First-principles data

Within GGA-PBE, MoCrO6 (P4/mmm) is found to have a density of 3.939 g/cm^3, an average nearest-neighbor distance ⟨d_NN⟩ of 1.830 Å, an a of 5.244 Å, a cell length c of 3.739 Å and a mean distance d_avg of the 6 nearest atoms from the Cr site of 1.827 Å.

Within rSCAN, Sn2Si3Ge5 (I-4m2) (+2.4% biaxial strain in the (001) plane) is found to have a volume of 24.9 Å^3/atom.

Within GGA-PBE, TiZr3N4 (Pmmm) is found to have a volume of 11.6 Å^3/atom.

Hg3Pb2Te5 (I-4m2) was studied in GGA-PBEsol, where its ΔE_f equals -0.09 eV/atom.

Within GGA-PBEsol, ZnCdO2 (P-4m2) (+2.4% biaxial strain in the (001) plane) is found to have an energy relative to the unstrained structure of 2.962 meV per atom and a mean biaxial stress (tension positive) of 1.434 GPa.

Y2Ca2CSb2 (P-6m2) was studied in GGA-PBEsol (remark: doubtful), where its N(E) within ~0.2 eV of E_F equals 0.096 states/eV per atom.

Within HSE06@PBE, LaNaS2 (R-3m) is found to have a theoretical band gap E_g of 3.51 eV.

Within GW (G₀W₀@PBE), cassiterite (SnO2) (+2.4% biaxial strain in the (110) plane) is found to have a theoretical minimum direct band gap of 1.616 eV. As measured, unstrained SnO2 (P42/mnm) has a band gap of 3.5 eV (approximate).

Ge2Si3C3Sn2 (P3m1) was studied in rev-vdW-DF2, where its volume equals 16.4 Å^3/atom.

A sheet of CdI2 (+4% biaxial strain in its plane) was studied in vdW-DF2 (remark: without LO-TO splitting), where its highest-frequency Γ mode without LO–TO splitting equals 127 cm⁻¹.

fluorite-type CoSi2 (+3% biaxial strain in the (001) plane) was studied in GGA-PBEsol, where its density equals 4.927 g/cm^3, its average nearest-neighbor distance ⟨d_NN⟩ equals 2.329 Å, its minimum distance from Si to its nearest neighbors equals 2.329 Å, its maximum distance from Si to its first-shell neighbors equals 2.329 Å and its lattice strain perpendicular to the (001) planes equals -3.212 %. Measurements on unstrained CoSi2 (cubic, Fm-3m) find a density of 4.9 g/cm³ (298 K).

Within DFT-LDA, Ge2SSe (Pmn21) (remark: doubtful: it includes the strain energy of another functional's geometry) is found to have a ΔE_f of -0.27 eV/atom.

An atomically thin sheet of SnSSe was studied in HSE06@PBE (remark: doubtful), where its ionization potential (IP) equals 6.44 eV.

rock salt CsF (Fm-3m) was studied in GGA-PBEsol, where its theoretical band gap E_g equals 5.36 eV. Experiment gives CsF (Fm-3m) a band gap of 10.0 eV.

LaLuO3 (P3m1) (-0.8% uniaxial strain along [0001]) was studied in GGA-PBE (remark: doubtful), where its average nearest-neighbor distance ⟨d_NN⟩ equals 2.277 Å and its minimum distance from O to its nearest neighbors equals 2.136 Å.

Mn2CuCdSb2 (R3m) was studied in PET-OMat-S (machine-learned potential), where its incompressibility equals 48 GPa.